Simulation summary

formula & case & theory & remark & result \\
\hline
tetragonal (P42/nmc) ZrO$_2$ co-doped with Y on 6.25% and Ce on 3.12% of the cation sites, with compensating vacancies on 1.56% of the O sites & fully relaxed Zr$_{29}$Y$_2$CeO$_{63}$ supercell, one special quasi-random structure & r2SCAN+rVV10 & - & mean Born effective charge of Y 4.01 e; mean Born effective charge of Zr 5.43 e; mean Born effective charge of Ce 5.35 e; mean Born effective charge of O -2.71 e \\
polar o-ZrO$_2$ (Pca21) with 12.5% Y on the cation sublattice in adjacent-site clusters and 3.12% compensating vacancies on the O sublattice & no external stress, supercell composition Zr$_{28}$Y$_4$O$_{62}$ & r2SCAN+rVV10 & the polar phase is strongly distorted & mean Born effective charge of Y 3.97 e; mean Born effective charge of Zr 5.31 e; mean Born effective charge of O -2.66 e \\
Y-doped monoclinic ZrO$_2$ (P21/c) with Y on 6.25% of cation sites and charge-compensating vacancies on 1.56% of O sites & coherent with the (001) plane of the polar phase at 0% biaxial strain, in its own most stable orientation, one SQS supercell (Zr$_{30}$Y$_2$O$_{63}$) & r2SCAN+rVV10 & - & mean Born effective charge of Y 3.93 e; mean Born effective charge of Zr 5.26 e; mean Born effective charge of O -2.63 e \\
cation–anion codoped Pca2₁ ZrO$_2$ (Y on 12.5% of cation sites, F on 6.25% of anion sites) & fully relaxed Zr$_{28}$Y$_4$O$_{60}$F$_4$ supercell, one special quasi-random structure & r2SCAN+rVV10 & - & mean Born effective charge of Y 4.00 e; mean Born effective charge of Zr 5.30 e; mean Born effective charge of O -2.64 e; mean Born effective charge of F -1.54 e \\
Y-doped monoclinic Hf$_{0.5}$Zr$_{0.5}$O$_2$ (P21/c) with Y on 6.25% of cation sites and charge-compensating vacancies on 1.56% of O sites & coherent with the (111) plane of the polar phase at 0% biaxial strain, in its own most stable orientation, one SQS supercell (Hf$_{15}$Zr$_{15}$Y$_2$O$_{63}$) & r2SCAN+rVV10 & the monoclinic phase is strongly distorted & mean Born effective charge of Y 3.95 e; mean Born effective charge of Hf 5.19 e; mean Born effective charge of Zr 5.28 e; mean Born effective charge of O -2.62 e \\
Hf$_{0.5}$Zr$_{0.5}$O$_2$ (polar orthorhombic, Pca2_1) co-doped with Y on 12.5% and Ge on 6.25% of cation sites, with charge-compensating vacancies on 3.12% of the O sublattice & fully relaxed Hf$_{13}$Zr$_{13}$Y$_4$Ge$_2$O$_{62}$ supercell, one special quasi-random structure & r2SCAN+rVV10 & - & mean Born effective charge of Y 3.99 e; mean Born effective charge of Hf 5.16 e; mean Born effective charge of Zr 5.27 e; mean Born effective charge of Ge 3.92 e; mean Born effective charge of O -2.57 e \\
wurtzite AlN with Y on 25% of the cation sites, with the dopants filling adjacent basal planes in turn & stress-free, Al36Y12N48 cell & r2SCAN+rVV10 & the cell is held, and may deform if free & mean Born effective charge of Y (perpendicular to c) 3.48 e; mean Born effective charge of Y (along c) 2.46 e; mean Born effective charge of Al (perpendicular to c) 2.56 e; mean Born effective charge of Al (along c) 2.83 e; mean Born effective charge of N (perpendicular to c) -2.79 e; mean Born effective charge of N (along c) -2.74 e \\
tetragonal (P42/nmc) HfO2 with Y on 12.5% of the cation sites and Nb on 12.5% of the cation sites & stress-free, one quasi-random Hf24Y4Nb4O64 cell & r2SCAN+rVV10 & the tetragonal cell is distorted, and is tetragonal only on average & mean Born effective charge of Y 4.02 e; mean Born effective charge of Hf 5.30 e; mean Born effective charge of Nb 5.93 e; mean Born effective charge of O -2.61 e \\